{"compound": "In2GaAl2N5", "space_group": "R3m", "method": "r2SCAN+SOC", "remark": "doubtful: it includes the strain energy of another functional's geometry", "energy of formation [eV per atom]": -0.70}
{"compound": "CdKP", "space_group": "P6̄m2, hexagonal", "method": "DFT (PBEsol)", "energy of formation [eV per atom]": -0.33}
{"compound": "BaSrNi2Si2", "space_group": "Imma", "method": "AM05", "energy of formation [eV per atom]": -0.52}
{"compound": "CLu₂N₂O₂", "space_group": "P3̄m1, trigonal", "method": "SevenNet-0 (machine-learned potential)", "energy of formation [eV per atom]": -2.30}
{"compound": "Al₄NbTi₃", "space_group": "Pm, monoclinic", "method": "r2SCAN meta-GGA", "energy of formation [eV per atom]": -0.41}
{"compound": "TiIrGe", "space_group": "P-6m2", "method": "OFR2", "energy of formation [eV per atom]": -0.72}
{"compound": "Br₆Cs₂HgSn", "space_group": "R3̄, rhombohedral", "method": "MACE-MPA-0+D3(BJ) (machine-learned potential)", "energy of formation [eV per atom]": -1.40}
{"compound": "Hf3TiCN3", "space_group": "Immm", "method": "PET-MAD-S 1.6 (machine-learned potential)", "energy of formation [eV per atom]": -1.76}
{"compound": "CdCl₂Mn", "space_group": "C2/m, monoclinic", "method": "DFT (PBEsol)", "energy of formation [eV per atom]": -0.62}
{"compound": "InPPt₅", "space_group": "P4/mmm, tetragonal", "method": "HSE06 hybrid DFT", "energy of formation [eV per atom]": -0.64}
{"compound": "GeMo₃PtSi₃", "space_group": "P4mm, tetragonal", "method": "r2SCAN meta-GGA", "energy of formation [eV per atom]": -0.08}
{"compound": "MgPd5As", "space_group": "P4/mmm", "method": "DFT-LDA", "remark": "doubtful: it includes the strain energy of another functional's geometry", "energy of formation [eV per atom]": -0.50}
{"compound": "CuGa₂Ta", "space_group": "P4/mmm, tetragonal", "method": "DFT-LDA", "energy of formation [eV per atom]": -0.22}
{"compound": "Bi₄O₄Te₃", "space_group": "Amm2, orthorhombic", "method": "r2SCAN meta-GGA", "energy of formation [eV per atom]": -0.75}
{"compound": "YHfB4", "space_group": "P6/mmm", "method": "r2SCAN+rVV10", "energy of formation [eV per atom]": -0.89}
{"compound": "ordered In₁.₅Al₀.₅S₃", "space_group": "Cm, monoclinic", "method": "r2SCAN+D4", "energy of formation [eV per atom]": -0.93}
{"compound": "AuCa₂N", "space_group": "R3̄m, rhombohedral", "method": "HSE06 hybrid DFT", "energy of formation [eV per atom]": -0.72}
{"compound": "Lu4CS3", "space_group": "I4/mmm", "method": "r2SCAN meta-GGA", "energy of formation [eV per atom]": -1.83}
{"compound": "BCrV", "space_group": "Ima2, orthorhombic", "method": "HSE06 hybrid DFT", "energy of formation [eV per atom]": -0.21}
{"compound": "NbMoAl6", "space_group": "P4/mmm", "method": "DFT-LDA", "remark": "doubtful: it includes the strain energy of another functional's geometry", "energy of formation [eV per atom]": -0.36}
{"compound": "Mo₂NiRu", "space_group": "Cmmm, orthorhombic", "method": "r2SCAN meta-GGA", "energy of formation [eV per atom]": 0.05}
{"compound": "Ta3NbAl4", "space_group": "Pm", "method": "r2SCAN meta-GGA", "energy of formation [eV per atom]": -0.25}
{"compound": "HfTi2S5Se", "space_group": "P3m1", "method": "r2SCAN meta-GGA", "remark": "doubtful: it includes the strain energy of another functional's geometry", "energy of formation [eV per atom]": -1.57}
{"compound": "Se₄Tl₂Zn", "space_group": "I4̄, tetragonal", "method": "DFT (PBEsol)", "energy of formation [eV per atom]": -0.30}
{"compound": "InRhSn", "space_group": "Ima2, orthorhombic", "method": "MACE-MPA-0 (machine-learned potential)", "energy of formation [eV per atom]": -0.38}
{"compound": "Al₂CuISe₃", "space_group": "Cm, monoclinic", "method": "SevenNet-0 (machine-learned potential)", "energy of formation [eV per atom]": -0.73}
{"compound": "IrCu3", "space_group": "Pmmm", "method": "PET-OMAD-S (machine-learned potential)", "energy of formation [eV per atom]": 0.12}
{"compound": "KTlCu4Nb2S8", "space_group": "Pm", "method": "r2SCAN+SOC", "energy of formation [eV per atom]": -0.88}
{"compound": "ordered In₀.₂Al₀.₈P₀.₂As₀.₈", "space_group": "R3m, rhombohedral", "method": "mBEEF", "remark": "doubtful: it includes the strain energy of another functional's geometry", "energy of formation [eV per atom]": -0.59}
{"compound": "ordered Zr₀.₅Ti₀.₅PdSi₂", "space_group": "P4mm, tetragonal", "method": "PET-OMAD-S (machine-learned potential)", "energy of formation [eV per atom]": -0.68}
{"compound": "MnP₂ (manganese diphosphide)", "space_group": "P6/mmm, hexagonal", "method": "HSE06 hybrid DFT", "remark": "not the ground state", "energy of formation [eV per atom]": 0.37}
{"compound": "C₄TiV₂W", "space_group": "Pmm2, orthorhombic", "method": "SCAN+rVV10", "remark": "doubtful: it includes the strain energy of another functional's geometry", "energy of formation [eV per atom]": -0.15}